Calculated properties

At the HSE06 level, Ge on In's site next to Mg on In's site in bixbyite In2O3 (Ia-3) (charge +1, spin 1/2, on the In site with 6 O at a mean 2.18 Å and the In site with 6 O at a mean 2.19 Å, about C1 symmetry) (remark: a lower, rearranged state exists) shows a total spin population on the Ge atoms of 0.00 electrons, a total spin population on the In atoms of -0.02 electrons, a total spin population on the Mg atoms of -0.01 electrons and a total spin population on the O atoms of 1.03 electrons.